Crystal	Symmetry	System	Method	Remark	Result
NH* + O* → OH* + N* on Ni(111)	-	-	harmonic transition-state theory on rev-vdW-DF2	this method missed its lab check on barriers	log10(k$_{f}$/s⁻¹) at 200 °C, per site at unit coverages -2.1; log10(k$_{f}$/s⁻¹) at 300 °C, per site at unit coverages 0.6; log10(k$_{f}$/s⁻¹) at 400 °C, per site at unit coverages 2.5; log₁₀(k_−1/s⁻¹), reverse step, per site with θ = 1 for each reacting adsorbate, T = 300 °C 4.7
gaseous Pt(O2CH)2	-	name: bis(formato)platinum	PBE0-D3(BJ)//ωB97X-D3(BJ)	not checked against measurements	ionization energy without geometry relaxation 9.42 eV; IE_ad 9.25 eV; E(neutral) − E(anion) with both at the neutral equilibrium geometry 0.28 eV; adiabatic electron affinity (anion optimises to a rearranged structure) 1.86 eV; vertical detachment energy of the rearranged anion 3.68 eV
bare Si(100), with buckled dimers (p(2×2))	-	C atom (in C5H7O; bonded to 2 C, and to Si of the surface) of reacted acetylacetone (enol) (split into C5H7O (on Si) and OH (on Si)), coverage 0.85 per nm²	r²SCAN ΔSCF on r²SCAN+rVV10 geometries	not checked against measurements; other products may be lower; less sure, as electrons probably drifted into a level that the hole pulls down	E$_{B}$(C 1s) − E$_{B}$(C 1s of Hacac gas, site bonded to O and 2 C with heavy atoms at 1.31, 1.38 and 1.49 Å) -3.74 eV; final-state (screening) part of the C 1s shift (relative to C bonded to O and 2 C in gaseous Hacac, 1.31, 1.38 and 1.49 Å from its heavy neighbours) -3.67 eV
cleavage of the Sc–O bond by aqueous OH⁻ in the Sc(OH)$_{2}$(H$_{2}$O)-OSc(OH)$_{2}$(H$_{2}$O) cluster model of Sc$_{2}$O$_{3}$	-	reactants plus 3 explicit H2O, etchant conc. 1 M, hydrolysis route	r²SCAN-D4/SMD//B3LYP-D4	this method missed its lab check; the change with temperature is unreliable; the metal has fewer neighbors than in many solids, so may react far more easily than its film; the metal may hold too few waters; ωB97M-V's barriers on metals are below measured ones; forms with a further bridge, which can be much lower, were left out	log10 of the pseudo-first-order Eyring rate constant per bond in s⁻¹ at 80 °C and 1 mol/L etchant 5.7
amorphous InGaZnO$_{4}$ generated with a cooling rate of 3 K/ps	-	O atom (bonded to 1 In, 2 Ga and 1 Zn at 1.95 to 2.24 Å), pristine structure from quench run 3	LAK on r²SCAN geometries	such values missed their lab check; a learned potential made the glass	¹⁷O quadrupole coupling C_Q (eQV_zz/h) -2.41 MHz
Ir(CH$_{2}$CHCH$_{2}$)$_{2}$ adsorbed on Ir(111) with a precoverage of 3.7 CH$_{3}$C nm⁻²	-	in-plane cell area 1.61 nm²	rev-vdW-DF2	-	d$_{min}$(Ir_ads-Ir_surf) 2.59 Å; shortest C–Ir bond length between adsorbate and surface 2.13 Å; longest carbon-carbon bond length in the adsorbate 1.49 Å; longest intra-adsorbate Ir-C bond length 2.16 Å
substitutional silicon on an titanium site in a-Ti$_{42}$C$_{17}$N$_{41}$	-	averaged over sites	PBEsol on r²SCAN geometries	not checked against measurements; a learned potential made the glass; some hops end in hardly any well; sites were chosen for an easy hop of the host's atom	vacancy exchange barrier with a neighboring Ti vacancy 1.11 eV
CH$_{3}$(ads) on CoSi$_{2}$(111) with Si termination and a precoverage of 16.1 Si/nm²	-	in-plane cell area 1.12 nm²	optB88-vdW//rev-vdW-DF2	the same calculation in rev-vdW-DF2 missed its lab check on clean surfaces	adsorption energy E$_{ads}$ (negative = bound) -2.75 eV; ΔΔE_ads vs. clean surface (positive = weaker binding) -0.43 eV
clean tungsten (110) surface	-	tetrakis(dimethylamido)hafnium adsorbed on a full inhibitor layer of hexamethyldisilazane (bound by SiMe3(NHSiMe3) → Si2C6H18N* + ½ H2; 2.0 per nm²), 10 Pa gas pressure, 1.48 nm² cell	transition-state theory on optB88-vdW//r²SCAN+rVV10	not checked against measurements; with estimated vibrations	log10(θ) at adsorption-desorption equilibrium for the intact molecule, 250 °C, reactions ignored -8.5
single Cu atom on a pristine graphene monolayer without a substrate	-	-	RPBE on r²SCAN+rVV10 geometries	not checked against measurements	barrier to cross the sheet from its landing position 8.11 eV
amorphous indium gallium zinc oxide with an atomic ratio of In:Ga:Zn = 5:1:6	-	Zn atom (bonded to 5 O; to 4 O without the defect; 3.89 Å from the defect) at interstitial H (charge -1; as H on metal; nearest metals In at 1.9 Å, In at 1.9 Å, In at 2.8 Å, Zn at 3.0 Å and Zn at 3.2 Å)	DFT (r2SCAN)	not checked against measurements; a learned potential made the glass; usually not the lowest form at this charge; without the cell's charged background, about 0.2 eV higher per unit of positive charge; with the core hole its sign may differ	initial-state Zn 1s core-level binding energy shift relative to the Zn average in the defect-free film -0.04 eV; Zn 1s binding energy shift without final-state effects, relative to the same atom in the absence of the defect -0.38 eV
a-MoO$_{3}$ surface (4.1 OH nm⁻²) representing the native oxide of molybdenum	-	reaction butanal → C4H7O* + H* (by C-H scission), A = 1.46 nm² per cell	HSE06-D3(BJ)//r²SCAN+rVV10	not checked against measurements; one patch of a glass that a learned potential made	energy of the adsorbed products relative to the separated reactants -1.10 eV
Al$_{7}$InN$_{8}$	No. 8	P-on-Al substitution, alloy with ordered site occupancy, 2a crystallographic site with 4 adjacent nitrogen atoms, 1.91 Å away on average	r²SCAN with HSE06 band edges	a further charge may be stable	highest stable charge q 2 e; minimum stable charge q$_{min}$ 0.00 e
wurtzite GaN	No. 186	Ti interstitial, charge +1, spin 3/2, about C3v symmetry, nucleus: Ti with 6 N at 2.18 to 2.38 Å and 6 Ga at 2.34 to 2.56 Å, part of the defect and with the most spin	DD-PBE0 on HSE06 geometries	transition-metal guests' couplings missed their lab check; the ground state is unsure; the orbital term is left out, and may be large	A$_{dip}$(⁴⁷Ti) (A∥ = A$_{iso}$ + 2A_dip) -0.47 MHz
splitting of the Si–O linkage of Si(NH$_{2}$)(OH)$_{2}$-OSiH$_{3}$ (a molecular model of silicon oxynitride) by a molecule of HF in aqueous media	-	3 extra explicit H2O, [etchant] = 1 M, associative pathway	ωB97M-V/SMD//B3LYP-D4	this method missed its lab check	electronic energy change on forming the reactant complex from the isolated reactants -63.1 kJ/mol; electronic energy ΔE of the first TS (formation of the silicon-fluorine bond) with the isolated reactants as zero -56.3 kJ/mol; ΔE$_{elec}$ of the first intermediate (adduct) vs. separated reactants -115.5 kJ/mol; electronic energy of TS2 (Si–O bond formation) relative to separated reactants -70.7 kJ/mol; electronic energy of the second intermediate (adduct) relative to the isolated reactants -83.2 kJ/mol; relative electronic energy of TS3 (transfer of 3 H, separated reactants = 0) -40.5 kJ/mol
adsorbed AlCp(CH3CH(CH2)CH3)2 on the Al–Co-terminated (110) surface of CoAl	-	-	optB88-vdW//rev-vdW-DF2	the same calculation in rev-vdW-DF2 missed its lab check on binding energies	harmonic Gibbs free energy of adsorption at 10 Pa and 200 °C -1.24 eV; harmonic Gibbs free energy of adsorption at 10 Pa and 300 °C -0.89 eV; harmonic Gibbs free energy of adsorption at 10 Pa and 400 °C -0.55 eV
amorphous indium gallium zinc oxide with an atomic ratio of In:Ga:Zn = 1:2:1	-	Zn atom (bonded to 4 O; 3.67 Å from the defect) at interstitial H (charge -1; as H on metal; nearest metals Zn at 1.6 Å, In at 2.2 Å, Ga at 2.2 Å, Ga at 3.3 Å and Zn at 3.6 Å)	HSE06 on r²SCAN geometries	such values missed their lab check; a learned potential made the glass; usually not the lowest form at this charge; includes a lasting rearrangement of the glass	nuclear quadrupole coupling constant C_Q of ⁶⁷Zn 27.7 MHz
beta-Si$_{3}$N$_{4}$	-	Fe interstitial, total magnetic moment 2 μB for q = -2 and 1 μB for q = -3	DD-r²SCAN	the same atoms are lower as another defect; may be a broken-symmetry spin state	trap level E$_{t}$ − E$_{v}$ (2-/3-) 6.38 eV; trap depth E$_{c}$ − E$_{t}$ (2-/3-) 0.57 eV
O$_{3}$ on the bare In$_{0.5}$Ga$_{0.5}$As(110) surface	-	adsorbed as the whole molecule, 0.69 per square nanometre	ωB97M-V//r²SCAN+rVV10	the same calculation in r2SCAN+rVV10 missed its lab check; the alloy is an ordered stand-in; at best metastable, as a reacted form is lower in r2SCAN+rVV10	adsorption energy (negative if bound) -2.54 eV
cleavage of the Hf–O bond by aqueous HF$_{2}$⁻ in the Hf(OH)$_{3}$-OHf(OH)$_{3}$ cluster model of HfO$_{2}$	-	1 further explicit water, etchant at 1 mol/L, a path on which the metal first binds the new group	PBE0-D3(BJ)/SMD//B3LYP-D4	this method missed its lab check; in ωB97M-V/SMD it lies below a neighboring minimum, so is no barrier from that side; includes the metal's uptake of water; the metal may hold too few waters; with so few waters the separated reactants lie too high, so the etchant seems too reactive; forms with a further bridge, which can be much lower, were left out	G(TS1) − G(separated reactants) for Hf–F formation at 25 °C -1.0 kJ/mol
second transition state in the aqueous oxidation of the Si-H bond of Si(OSiH3)(SiH3)2-H (a cluster model of silicon's native oxide) by HO2⁻	-	3 further explicit waters, etchant at 1 mol/L, multistep oxidation; at this point: H-O forms, Si-H breaks and O-O breaks	ωB97M-V/SMD//B3LYP-D4	probably too high, as this functional overestimates saddles with a long O-O bond	Wiberg index of the scissile Si–H bond to the leaving group 0.50; intrinsic atomic orbital partial charge on the central silicon atom 0.86 e; charge of the departing H atom in the intrinsic atomic orbital basis -0.17 e
first transition state in the aqueous cleavage of the Si-O bond of Si(CH(CH3)2)(OH)2-OSiH3 (a cluster model of a low-k film or a silane's monolayer) by HF with H3O⁺	-	3 further explicit waters, etchant at 1 mol/L, its parts already together, associative path; at this point: Si-F forms and 2 H transfers	ωB97M-V/SMD//B3LYP-D4	-	Wiberg index of the scissile Si–O bond to the leaving group 0.75; intrinsic atomic orbital partial charge on the central silicon atom 1.79 e; charge of the departing O atom in the intrinsic atomic orbital basis -1.00 e; Wiberg bond index of the forming Si–F bond 0.20
reactant complex of the gas-phase oxidative addition Ru(CH3)Cp(CO) + Si2H6 → Ru(SiH3)2(CH3)Cp(CO)	-	total electron spin 0	PW6B95-D3(BJ)//ωB97X-D3(BJ)	not checked against measurements	relative enthalpy at 298 K (vs. separated reactants) -152.2 kJ/mol
O$_{2}$ adsorbate on a hydroxylated monoclinic HfO$_{2}$(-111) surface with terminal and bridging OH coverages of 2.3 and 2.3 per nm², respectively	-	adsorbed as the whole molecule, 0.76 per square nanometre	rev-vdW-DF2//r²SCAN+rVV10	not checked against measurements	adsorption energy (negative if bound) -0.20 eV